[GW (G0W0 from r2SCAN)] CdNa2S2 [P-4m2, No. 115], start: r²SCAN: theoretical E_gap = 3.03 eV
[our DFT code (PBEsol)] Al2O3: α-Al2O3 with 1 Hf and 1 Mg added, and 3 Al removed, in charge state −1, structure ce3e67: energy relative to the initial configuration = -0.25 eV
[r2SCAN] Ge4Hf2Ni3 [Cmce, No. 64]: density ρ = 10.51 g/cc, energy relative to the most stable decomposition products = 81 meV per atom, cohesion energy = 5.20 eV per atom, DOS at EF = 0.42 per eV per atom
[r2SCAN+rVV10] O6SrTeTi [P312, No. 149], (0001) slab, against: Si: ionisation potential (IP) with the slab's exchange-correlation functional = 5.04 eV, electron affinity (EA) from the exchange-correlation functional used for the slab = 1.95 eV
[r2SCAN] NdP2Rh2 [P4/nmm, No. 129] (remark: 4f levels left out): theoretical E_gap = 0.00 eV
[r2SCAN] skutterudite Ge12NdPt4, (301) slab: surface energy σ = 1.04 J/m^2
[rev-vdW-DF2] 1T-S2Zr [P-3m1, No. 164]: density ρ = 3.83 g/cc, energy relative to the most stable decomposition products = -40 meV per atom; vs expt.: density = 3.87 g/cm³ (hexagonal)
[r2SCAN] double perovskite AlO6Sr2Ta: magnetization M = 0.00 μB/atom
[r2SCAN] F4La2S2Sr [I4/mmm, No. 139]: magnetization M = 0.00 μB/atom
[VASP (PBEsol)] Al-doped 4H-SiC (N_Al = 10^18.82 cm⁻³, T_growth = 1600 °C, anion share = 1): log10 p (cm^-3) = 18.09, acceptor ionization energy EA = 0.160 eV, log₁₀ of the concentration of compensating charges in cm⁻³ = 12.74, supersaturation Δμ = -0.867 eV
[r2SCAN] beta-K2SO4-type Cl4Cs2Zn: formation energy per atom = -1.99 eV per atom; vs expt.: formation enthalpy = -1340.5 kJ/mol (298.2 K, solution calorimetry)
[RPBE] Cu3Rh/Co/Rh(111) under −2% strain: lowest second-layer exchange energy = 0.17 eV, signed deviation of OH from the scaling relation = -0.18 eV